Simulation summary

1. ordered MgGeAs<sub>0.5</sub>P<sub>1.5</sub> (C2, monoclinic), temperature: 300: Boltzmann equation in r2SCAN average lattice thermal conductivity at room temperature from the Boltzmann transport equation with r2SCAN 17.37 W/m·K, lowest directional κ<sub>L</sub> at room temperature (r2SCAN, phonon BTE) 15.97 W/m·K, max/min LTC anisotropy at room temperature (DFT-r2SCAN + BTE) 1.16, mode-averaged phonon linewidth normalized by frequency at room temperature with the r2SCAN meta-GGA 0.7 %, ratio of coherence conductivity κ<sub>c</sub> to total lattice thermal conductivity κ<sub>L</sub> at room temperature (BTE with the r2SCAN functional) 0.52 %
2. BaMg<sub>3</sub>SiN<sub>4</sub> (Cm, monoclinic): r2SCANh theoretical energy band gap 3.00 eV [experiment: BaMg3SiN4 (P-1): band gap = 4.0 eV (approximate)]
3. Sc<sub>2</sub>SeS<sub>2</sub> (Immm, orthorhombic): perturbation theory (r2SCAN) ε<sub>inf</sub> specified in the AMSET settings 7.6
4. TiWB<sub>2</sub> (Amm2, orthorhombic): the bands' velocities (r2SCAN, with PBEsol's spin-orbit correction) bare plasma frequency from the r2SCAN functional, after any correction for spin-orbit effects 3.65 eV
5. LaCu<sub>3</sub>Al<sub>2</sub> (Cmmm, orthorhombic): r2SCAN meta-GGA bulk modulus B 102 GPa
6. Ruddlesden–Popper Sr<sub>3</sub>V<sub>2</sub>O<sub>7</sub>: r2SCAN meta-GGA mass density 5.33 g/cm^3, energy relative to the most stable decomposition products -1 meV/atom, cohesive energy 5.93 eV per atom, N(E<sub>F</sub>) 0.22 per eV per atom
7. LaMg<sub>4</sub>O(BO<sub>3</sub>)<sub>3</sub> (Cm, monoclinic): r2SCAN meta-GGA volume 10.6 Å³/atom
8. ordered Hf<sub>0.25</sub>Zr<sub>0.75</sub>C (Pm-3m, cubic): r2SCAN meta-GGA ΔH<sub>f</sub> -1.02 eV per atom
9. K3V3O8 (P-3m1), (01-11) surface: r2SCAN meta-GGA (remark: may be polar) specific surface energy 0.58 J m⁻²
10. La<sub>2</sub>Rh (Pnma, orthorhombic): r2SCAN meta-GGA ΔH<sub>f</sub> -0.61 eV per atom
11. Ca3VO6 (Cmc21): PBEsol, on the structure from r2SCAN, of the electrons alone, at long wavelengths n (PBEsol) 3.362, birefringence Δn calculated with PBEsol 3.302
12. Bi2Te2Se (R-3m), temperature: 600, bands: hse06, doping: 19: Boltzmann transport with scattering in proportion to the density of states (r2SCAN's bands fitted to HSE06's, with spin-orbit coupling) Seebeck coefficient α at 600 K for 10¹⁹ cm⁻³ electron doping with relaxation time τ ∝ 1/DOS -276 μV/K, Seebeck coefficient at 600 K and a hole concentration of 10¹⁹ cm⁻³ (scattering rate proportional to the DOS) 257 μV/K